compound  space group  functional  v_t (polycrystal) [km/s]  elastic Debye temperature θ_D [K]
Cu4Ag2Al9  C2  PET-OMAD-S (machine-learned potential)  2.666  363.9
In2Al3P3S3  Pmm2  GGA-PBEsol  2.670  311.9
ScNbPt2Sn2  Pmn21  GGA-PBEsol  2.489  302.9
Co2ZnAl3  P4/mmm  GGA-PBEsol  3.026  435.9
Mg4HfZr3Cu3AgIn4  R3m  PET-OMAD-S (machine-learned potential)  1.940  244.2
LiNaPb2BrCl5  P1  PET-OMat-S+D3(BJ) (machine-learned potential)  1.353  151.2
Ta3NbNi4  I4mm  MACE-MPA-0 (machine-learned potential)  2.231  305.1
Ga3BP4  Pmm2  r2SCAN meta-GGA  4.200  529.1
CdHg2Zn3Te6  P31m  GGA-PBEsol  1.631  173.1
Nb8Co12GaSiGe2  P3m1  PET-OMat-S (machine-learned potential)  3.282  461.2
Cd2Hg2ZnSe3S2  Cm  MACE-MPA-0 (machine-learned potential)  1.579  175.2
CuGa2PSeS  C2221  PET-OMAD-S (machine-learned potential)  2.693  330.6
Al3InSbTe3  Immm  PET-MAD-S 1.6 (machine-learned potential)  2.569  288.3
Zr2TaVNb12  Imm2  MACE-MPA-0 (machine-learned potential)  1.272  163.2
Zr2TaGe6  C222  PET-MAD-S 1.6 (machine-learned potential)  3.043  386.4
Co2Ni2PdPt5Cu6  P1  EAM (force field)  1.927  276.4
MgZn3Se2TeS  Cm  r2SCAN meta-GGA  2.352  271.2
Zr3TiPt4Pd8  I4/mmm  EAM (force field)  1.457  192.4
V7Fe6  R-3m  GGA-PBEsol  3.611  529.9
Tl2O6BrCl  R3m  GGA-PBEsol  1.290  165.1
Ba3CaAu2O4Cl2  Pm  GGA-PBEsol  1.603  187.8
Mg2Pd4Pt2B  I4/mmm  PET-OMat-S (machine-learned potential)  2.300  312.1
NaCu3Hg2Ge2S8  C2  PET-MAD-S 1.6 (machine-learned potential)  2.086  252.8
Li6TaNb4VCo6Al6  P1  GGA-PBEsol  3.728  523.1
CoPd4Al5  P4/mmm  r2SCAN meta-GGA  3.068  427.6
FrCsTeCl6  F-43m  PET-MAD-S 1.6 (machine-learned potential)  1.359  142.6
Ta3Si5Ge  C2  PET-OMat-S (machine-learned potential)  3.648  487.0
BaPt2Cu2Au  Cccm  r2SCAN meta-GGA  1.802  226.0
Cu2HgSiS2Se2  Fmm2  GGA-PBEsol  2.137  261.7
MgHgZnTe3  Cm  GGA-PBEsol  1.618  170.7
Sc6BiSb3Te2  C2  MACE-MPA-0 (machine-learned potential)  2.572  286.9
Hf2Zr4GaSb2  Amm2  r2SCAN meta-GGA  2.730  324.3